[r2SCAN] perovskite BiInO3 [Pna21, no. 33]: static relative permittivity εr screening a point charge = 38.7
[r2SCAN] GeIn2P4Zn [I-42m, no. 121]: static relative permittivity εr screening a point charge = 12.7
[r2SCAN+rVV10] Mg6SSe5 [C2/m, no. 12]: static relative permittivity εr screening a point charge = 16.3
[r2SCAN+rVV10] Ba4In2Te2Se5 [P4/mbm]: static relative permittivity εr screening a point charge = 13.6
[r2SCAN] La2OSe2 [P21/c]: static relative permittivity εr screening a point charge = 20.1
[r2SCAN] Cu2RbSe4Ta [Ama2, no. 40]: static relative permittivity εr screening a point charge = 8.2
[r2SCAN] MoO12Y6 [R-3, no. 148]: static relative permittivity εr screening a point charge = 26.9
[r2SCAN+rVV10] BaKS4V [Pnma, no. 62]: static relative permittivity εr screening a point charge = 11.4
[r2SCAN] CsTeF5 [Pnma]: static relative permittivity εr screening a point charge = 6.0
[r2SCAN+rVV10] CdMg4Se5 [P3m1, no. 156]: static relative permittivity εr screening a point charge = 7.2
[r2SCAN+rVV10] S2Se2Tl3V [Fmm2, no. 42]: static relative permittivity εr screening a point charge = 20.4
[r2SCAN] chalcopyrite As2BeSi [I-42d, no. 122]: static relative permittivity εr screening a point charge = 10.6